crystal  case  theory  remark  Ga 2p core-level shift (CLS) from the mean Ga binding energy in the pristine film [eV]
amorphous indium gallium oxide with an atomic In:Ga ratio of 1:1  Ga atom (with a share of the trapped electrons; neighbours O at 1.93, 1.96 and 2.00 Å; nearest metal In at 2.80 Å; 1.57 Å from the defect) at an O vacancy (charge 0; the missing O was bonded to 3 In and 1 Ga; nearest metals Ga at 1.6 Å, In at 2.1 Å, In at 2.6 Å, In at 2.6 Å and Ga at 3.6 Å)  LAK ΔSCF on r2SCAN geometries  not checked against measurements; a learned potential made the glass  -0.10
non-crystalline Ga2O3  Ga atom (neighbours O at 1.82, 1.85 and 1.87 Å; H at 1.54 Å; nearest metal Ga at 3.08 Å; 1.54 Å from the defect) at an O vacancy holding one H (charge +1; as H on metal; the missing O was bonded to 3 Ga; nearest metals Ga at 1.8 Å, Ga at 2.1 Å, Ga at 2.4 Å, Ga at 3.2 Å and Ga at 3.5 Å)  HSE06 ΔSCF on r2SCAN geometries  not checked against measurements; a learned potential made the glass; without the cell's charged background, about 0.2 eV higher per unit of positive charge  -0.02
amorphous gallium zinc oxide with an atomic Ga:Zn ratio of 2:1  Ga atom (neighbours O at 1.83, 1.85, 1.87 and 1.87 Å; nearest metal Ga at 2.88 Å), sample 4, generated by quenching, no defect introduced  HSE06 ΔSCF on r2SCAN geometries  not checked against measurements; a learned potential made the glass  0.30